Q: What does r2SCAN+rVV10 give for Au2Hg3Te4 (space group I-42m)?
A: The magnetic moment is 0.0 μB per atom.

Task: estimate the r²SCAN result for SnHgK2Te4 (space group I-4).
Answer: magnetic moment 0.0 μB per atom

Q: What does r²SCAN give for Sr3BN3 (space group P4/mmm)?
A: The magnetic moment is 0.0 μB per atom.

Task: estimate the r²SCAN result for L12 Fe3Ge.
Answer: magnetic moment 1.9 μB per atom
Experiment gives Fe3Ge (Pm-3m) a saturation moment per atom of 1.65 μB (cubic).